Simulation summary

[MACE-MPA-0 (machine-learned potential)] KLi3O2 (Pn-3m) (remark: doubtful: the cell and its end members may not have kept one structure): ΔH_mix relative to Li2O (Fm-3m) and K2O (Fm-3m) = 427.6 meV per atom